Computed values

Au$_{5}$CuSn$_{6}$(11$\bar{2}$0) slab [No. 162], film thickness 11.2 Å by DFT (r2SCAN) -> N(E) within ~0.2 eV of E$_{F}$ 0.404 states/eV per atom
marcasite-type NiSe2 [Pnnm], (100) surface, 4.8 Å film by DFT (PBEsol) -> N(E) within ~0.2 eV of E$_{F}$ 0.968 states/eV per atom
MoSbTi$_{2}$(110) slab [No. 123], film thickness 9.6 Å by r2SCAN+SOC -> N(E) within ~0.2 eV of E$_{F}$ 0.830 states/eV per atom
Mo2SeTe3 [Pm] by HSE06+D3(BJ) -> N(E) within ~0.2 eV of E$_{F}$ 0.141 states/eV per atom